an isolated pair of neutral Zn and Nb atoms (lowest electronic state found, relative to the separate atoms) was studied in scalar-relativistic Hartree-Fock (remark: not checked against measurements), where its interaction energy at a separation of 2.2 Å equals 1.661 eV, its interaction energy at a separation of 2.4 Å equals 0.749 eV and its interaction energy at a separation of 2.6 Å equals 0.308 eV.
Within scalar-relativistic CCSD(T), a single gas-phase pair of neutral Ca and Nb atoms (state: lowest found, energy reference: free atoms) (remark: not checked against measurements) is found to have an interaction energy at a separation of 1.5 Å of 15.71 eV, an interaction energy at a separation of 1.6 Å of 10.22 eV and an interaction energy at a separation of 1.8 Å of 4.162 eV.
Within scalar-relativistic r2SCAN, an isolated pair of neutral Cl and La atoms (lowest electronic state found, relative to the separate atoms) (remark: not checked against measurements; r2SCAN's free La atom has a configuration that isn't the lowest in CCSD(T)) is found to have an interaction energy at a separation of 1.6 Å of 12.59 eV, an interaction energy at a separation of 1.8 Å of 2.731 eV, an interaction energy at a separation of 2 Å of -2.112 eV and an interaction energy at a separation of 2.2 Å of -4.359 eV.
a single gas-phase pair of neutral Li and Sc atoms (state: lowest found, energy reference: free atoms) was studied in scalar-relativistic CCSD(T) (remark: not checked against measurements), where its interaction energy at a separation of 0.07 Å equals 8113.0 eV, its interaction energy at a separation of 0.1 Å equals 4819.7 eV, its interaction energy at a separation of 0.125 Å equals 3405.5 eV, its interaction energy at a separation of 0.15 Å equals 2535.6 eV, its interaction energy at a separation of 0.2 Å equals 1548.7 eV and its interaction energy at a separation of 0.25 Å equals 1011.1 eV.
Within scalar-relativistic LDA, an isolated pair of neutral Ru and Re atoms (lowest electronic state found, relative to the separate atoms) (remark: not checked against measurements; lacks spin-orbit coupling, which matters here) is found to have an interaction energy at a separation of 1.8 Å of -4.610 eV and an interaction energy at a separation of 2 Å of -5.801 eV.
an isolated pair of neutral Y and Lu atoms (lowest electronic state found, relative to the separate atoms) was studied in scalar-relativistic MP2 (remark: not checked against measurements), where its interaction energy at a separation of 0.4 Å equals 6418.5 eV, its interaction energy at a separation of 0.45 Å equals 4525.1 eV, its interaction energy at a separation of 0.6 Å equals 1679.1 eV, its interaction energy at a separation of 0.7 Å equals 943.5 eV, its interaction energy at a separation of 0.8 Å equals 563.3 eV and its interaction energy at a separation of 0.9 Å equals 345.7 eV.
an isolated pair of neutral Ru and Pt atoms (lowest electronic state found, relative to the separate atoms) was studied in scalar-relativistic LDA (remark: not checked against measurements; lacks spin-orbit coupling, which matters here), where its interaction energy at a separation of 1.1 Å equals 147.6 eV, its interaction energy at a separation of 1.2 Å equals 88.76 eV, its interaction energy at a separation of 1.3 Å equals 52.81 eV, its interaction energy at a separation of 1.4 Å equals 30.49 eV, its interaction energy at a separation of 1.5 Å equals 16.47 eV and its interaction energy at a separation of 1.6 Å equals 7.743 eV.
a single gas-phase pair of neutral He and Lu atoms (state: lowest found, energy reference: free atoms) was studied in scalar-relativistic PBE0 (remark: not checked against measurements), where its interaction energy at a separation of 0.35 Å equals 648.7 eV, its interaction energy at a separation of 0.4 Å equals 457.8 eV, its interaction energy at a separation of 0.45 Å equals 330.3 eV, its interaction energy at a separation of 0.5 Å equals 242.3 eV, its interaction energy at a separation of 0.6 Å equals 136.7 eV and its interaction energy at a separation of 0.7 Å equals 82.10 eV.